Simulation summary

Formula; Space group; System; Method; Remark; Result
α-Al2O3; R-3c; vacancy of O next to interstitial H, charge 0, spin 1/2, about C1 symmetry, nucleus: O with 4 Al at 1.82 to 2.00 Å, 4.52 Å from the atom with the most spin; PBEsol on HSE06 geometries; this charge is never the stable one; "isotropic ¹⁷O HFCC -42.5 MHz; ¹⁷O axial hyperfine parameter b with A∥ = a + 2b -4.30 MHz; ¹⁷O nuclear quadrupole coupling e²Qq/h 1.96 MHz; Voronoi atomic spin population ρ 0.030 electrons"
α-quartz silica; No. 154; nearest-neighbor As_Si–P_Si pair, charge +1, spin 1/2, about C1 symmetry, nucleus: O with 1 P at 1.52 Å and 1 As at 2.01 Å, 2.01 Å from the atom with the most spin; HSE06; this charge is never the stable one; "isotropic ¹⁷O HFCC -164 MHz; ¹⁷O axial hyperfine parameter b with A∥ = a + 2b -37.3 MHz; ¹⁷O nuclear quadrupole coupling e²Qq/h -6.07 MHz; EFG asymmetry parameter η 0.78; Voronoi atomic spin population ρ 0.223 electrons; s-orbital spin population in the atom's PAW sphere 0.019 electrons"
monoclinic hafnium oxide; No. 14; point defect Ta_Hf, charge 0, spin 1/2, about C1 symmetry, nucleus: O with 1 Ta at 2.01 Å and 2 Hf at 2.07 to 2.13 Å, 2.01 Å from the atom with the most spin; r2SCAN on HSE06 geometries; in a test radical the isotropic part was over 25% off the all-electron value; "isotropic ¹⁷O HFCC 0.82 MHz; ¹⁷O axial hyperfine parameter b with A∥ = a + 2b -2.74 MHz"
rutile titanium dioxide; No. 136; point defect H_i, charge 0, spin 1/2, about C1 symmetry, nucleus: O with 3 Ti at 1.88 to 2.02 Å, 2.02 Å from the atom with the most spin; r2SCAN on HSE06 geometries; in a test radical the isotropic part was over 25% off the all-electron value; "isotropic ¹⁷O HFCC 5.00 MHz; ¹⁷O axial hyperfine parameter b with A∥ = a + 2b -2.53 MHz"
monoclinic zirconia; -; point defect C_i, charge +1, spin 1/2, about C1 symmetry, nucleus: O with 3 Zr at 2.02 to 2.13 Å, 2.56 Å from the atom with the most spin; PBEsol on HSE06 geometries; this charge is never the stable one; "isotropic ¹⁷O HFCC -6.98 MHz; ¹⁷O axial hyperfine parameter b with A∥ = a + 2b -2.33 MHz; Voronoi atomic spin population ρ 0.015 electrons"
ordered Hf0.5Zr0.5O2; No. 7; point defect Cu_Hf, polar orthorhombic phase, Hf and Zr in alternate (001) planes, charge +2, spin 3/2, about C1 symmetry, nucleus: O with 2 Zr at 2.09 Å, 1 O at 2.19 Å and 1 Hf at 2.65 Å, 3.56 Å from the atom with the most spin; HSE06; a lower, rearranged state exists; "isotropic ¹⁷O HFCC -14.8 MHz; ¹⁷O axial hyperfine parameter b with A∥ = a + 2b -33.3 MHz; ¹⁷O nuclear quadrupole coupling e²Qq/h -10.2 MHz; EFG asymmetry parameter η 0.21; Voronoi atomic spin population ρ 0.632 electrons; s-orbital spin population in the atom's PAW sphere 0.010 electrons"